Computed values

O vacancy near the amorphous HfO2/amorphous In3GaZn2O8 interface, 0.8 Å into the amorphous HfO2 from interface 1, total charge +2, reaction: H in the O vacancy + H on a nearby anion → the vacancy + H2 by r2SCAN + transition-state theory with a kT/h prefactor (remark: one path at one site in one model; the reactants have a lower arrangement; not checked against measurements) → log10 k_f (k_f in s⁻¹, ZPE-corrected) at 125 °C 10.8, log10 k_f (k_f in s⁻¹, ZPE-corrected) at 400 °C 11.9
O vacancy near the amorphous Al2O3/amorphous InGaZn4O7 interface, 6.7 Å into the amorphous InGaZn4O7 from interface 2, total charge +2, reaction: H in the O vacancy + H on a nearby anion → the vacancy + H2 by HSE06 + transition-state theory with a kT/h prefactor (remark: one path at one site in one model; may include a change elsewhere in the stack; not checked against measurements) → log10 k_f (k_f in s⁻¹, ZPE-corrected) at 125 °C -4.3, log10 k_f (k_f in s⁻¹, ZPE-corrected) at 400 °C 3.0, log10 k_−1 (k_−1 in s⁻¹, reverse step, ZPE-corrected) at 125 °C 6.0, log10 k_−1 (k_−1 in s⁻¹, reverse step, ZPE-corrected) at 400 °C 9.1